Relaxed structures from a DFT study of the reaction CoCp(CO)2* → Co(cyclo[CCHCHCHCH])(CO)2* + H* on Si-terminated CoSi2(111) precovered with 3.4 (Cp) per nm²

They can include metastable forms and reference structures, such as a clean host or a free molecule. Learned potentials proposed many of the starting structures, and made any amorphous part.

A slab (C25Co48H25Si96), relaxed in rev-vdW-DF2 with the first 72 atoms held:
194
Lattice="13.1029 0 0 -6.5515 11.3475 0 0 0 30" pbc="T T F"
Si 4.368 0 6
Si 10.919 0 6
Si 1.092 1.891 6
Si 7.643 1.891 6
Si -2.184 3.783 6
Si 4.368 3.783 6
Si 1.092 5.674 6
Si 7.643 5.674 6
Si -2.184 7.565 6
Si 4.368 7.565 6
Si -5.46 9.456 6
Si 1.092 9.456 6
Co 2.184 0 6.772
Co 8.735 0 6.772
Co -1.092 1.891 6.772
Co 5.46 1.891 6.772
Co 2.184 3.783 6.772
Co 8.735 3.783 6.772
Co -1.092 5.674 6.772
Co 5.459 5.674 6.772
Co -4.368 7.565 6.772
Co 2.184 7.565 6.772
Co -1.092 9.456 6.772
Co 5.459 9.456 6.772
Si 0 0 7.544
Si 6.551 0 7.544
Si 3.276 1.891 7.544
Si 9.827 1.891 7.544
Si 0 3.783 7.544
Si 6.551 3.783 7.544
Si -3.276 5.674 7.544
Si 3.276 5.674 7.544
Si 0 7.565 7.544
Si 6.551 7.565 7.544
Si -3.276 9.456 7.544
Si 3.276 9.456 7.544
Si 2.184 0 9.088
Si 8.735 0 9.088
Si -1.092 1.891 9.088
Si 5.46 1.891 9.088
Si 2.184 3.783 9.088
Si 8.735 3.783 9.088
Si -1.092 5.674 9.088
Si 5.459 5.674 9.088
Si -4.368 7.565 9.088
Si 2.184 7.565 9.088
Si -1.092 9.456 9.088
Si 5.459 9.456 9.088
Co 0 0 9.861
Co 6.551 0 9.861
Co 3.276 1.891 9.861
Co 9.827 1.891 9.861
Co 0 3.783 9.861
Co 6.551 3.783 9.861
Co -3.276 5.674 9.861
Co 3.276 5.674 9.861
Co 0 7.565 9.861
Co 6.551 7.565 9.861
Co -3.276 9.456 9.861
Co 3.276 9.456 9.861
Si 4.368 0 10.633
Si 10.919 0 10.633
Si 1.092 1.891 10.633
Si 7.643 1.891 10.633
Si -2.184 3.783 10.633
Si 4.368 3.783 10.633
Si 1.092 5.674 10.633
Si 7.643 5.674 10.633
Si -2.184 7.565 10.633
Si 4.368 7.565 10.633
Si -5.46 9.456 10.633
Si 1.092 9.456 10.633
Si 6.538 0.013 12.174
Si 3.246 1.905 12.175
Si 9.852 1.884 12.177
Si 0.013 3.773 12.174
Si 6.536 3.779 12.166
Si -3.262 5.655 12.184
Si 3.282 5.666 12.173
Si 0.005 7.576 12.174
Si 6.537 7.558 12.168
Si -3.304 9.46 12.179
Si 3.292 9.481 12.185
Si 6.544 11.346 12.174
Co 4.349 0.003 12.919
Co 7.656 1.889 12.92
Co 1.095 5.676 12.937
Co 7.645 5.664 12.944
Co -2.188 7.576 12.918
Co 1.087 9.481 12.92
Co 10.944 0.023 12.998
Co 1.06 1.887 13.002
Co -2.151 3.757 12.989
Co 4.363 3.777 12.998
Co 4.359 7.567 12.956
Co 7.614 9.445 12.956
Si 5.458 1.881 13.645
Si 8.74 3.773 13.622
Si -1.086 5.687 13.648
Si -4.381 11.337 13.642
Si 8.751 0.009 13.695
Si 2.173 3.789 13.696
Si 5.458 5.68 13.663
Si 2.184 7.58 13.651
Si 8.728 7.559 13.653
Si 5.446 9.443 13.736
Si -1.102 9.472 13.682
Si -1.079 1.885 13.837
Si 4.341 0.028 15.241
Si 7.621 1.896 15.216
Si -2.198 7.612 15.216
Si 1.042 9.502 15.202
Si 10.966 0.01 15.316
Si -2.106 3.776 15.308
Si 7.623 5.639 15.273
Si 1.128 5.716 15.259
Si 4.34 7.54 15.305
Si 7.571 9.434 15.282
Si 1.071 1.934 15.355
Si 4.346 3.757 15.41
Co 2.161 0.003 15.891
Co 5.471 1.87 15.9
Co 8.787 3.763 15.88
Co -1.089 5.739 15.91
Co 5.439 5.653 15.919
Co 2.139 7.622 15.921
Co 8.725 7.557 15.928
Co 8.738 0.023 15.998
Co 2.169 3.821 15.965
Co -1.129 9.498 16.001
Co 5.385 9.425 16.108
Co -1.066 1.895 16.316
Si -3.278 5.691 16.543
Si 6.566 0.014 16.625
Si 9.791 1.886 16.581
Si -0.024 7.627 16.6
Si -3.315 9.47 16.604
Si 3.19 9.478 16.595
Si 6.618 3.745 16.692
Si 0.045 3.925 16.722
Si 6.55 7.492 16.691
Si -6.479 11.272 16.741
Si 3.255 1.865 16.766
Si 3.236 5.727 16.854
C 5.472 9.365 18.214
C -0.539 2.327 18.299
C 11.146 1.963 18.385
C 6.258 8.094 18.54
C 6.401 10.536 18.549
H 0.275 1.678 18.626
C -0.431 3.776 18.643
C 6.61 3.829 18.638
H 3.483 7.352 18.597
H 10.843 0.964 18.715
C 3.618 1.818 18.697
H 4.391 2.607 18.705
H 5.529 4.077 18.721
H 4.51 9.42 18.749
C 3.153 6.313 18.786
C 10.455 3.154 18.899
H 7.443 5.938 18.877
H 0.907 6.717 18.887
H -1.6 11.309 18.861
C -1.774 4.193 19.018
H 9.393 3.18 19.117
H 5.718 7.332 19.113
C 7.534 8.566 19.12
C -5.481 9.914 19.1
H 0.42 4.149 19.217
H 5.965 11.295 19.216
C 4.164 0.57 19.301
C 7.37 4.936 19.285
H -2.031 5.203 19.339
H 6.465 1.663 19.368
C 1.784 6.287 19.369
H -4.618 10.49 19.421
C 6.87 2.658 19.527
H 1.998 3.157 19.548
H 8.326 7.897 19.462
C 2.55 2.23 19.648
H 5.063 5.562 19.809
C 3.982 5.65 19.829
C 7.913 4.485 20.448
C 3.523 0.332 20.477
C 7.597 3.073 20.6
C 1.82 5.664 20.58
C 2.514 1.358 20.691
C 3.187 5.271 20.867
H 8.509 5.072 21.147
H 0.969 5.501 21.242
H -2.833 10.845 21.152
H 7.906 2.449 21.439
H 1.859 1.423 21.56
H 3.52 4.767 21.773
